DFT results

formula & symmetry & theory & ΔE$_f$ [eV per atom] \\
\hline
Ra$_2$MgPoO$_6$ & Fm-3m, no. 225 & r²SCAN & -2.20 \\
lanthanum europium phosphide (LaEu$_2$P$_2$) & P-3m1, no. 164 & r²SCAN & -1.37 \\
potassium calcium cobalt nitride (KCaCo$_2$N$_2$) & P-4m2, no. 115 & r²SCAN & -0.33 \\
intermetallic LaIrPtAl$_2$ & I4mm, no. 107 & PBE & -0.98 \\